First-principles data

formula & space group & case & method & remark & result \\
\hline
GeSb2S4 & R3m & -1% uniaxial strain along [0001] & r2SCAN+rVV10 & doubtful: the gap is so narrow that the bands may be inverted & mean electron mass 0.32 m_e \\
TiAl$_2$BaO$_6$ & R32 & - & GGA-PBEsol & - & volume 10.8 Å³/atom \\
Lu$_2$AlLaO$_6$ & Amm2 & - & CHGNet 0.3.0 (machine-learned potential) & - & lowest optical phonon at the zone centre (negative if imaginary) 71.98 cm⁻¹ \\
B2 AlNi & Pm-3m & - & r²SCAN & - & density of states within about 0.2 eV of the Fermi level 0.400 states/eV per atom; mean Fermi velocity 7.225 10⁵ m/s \\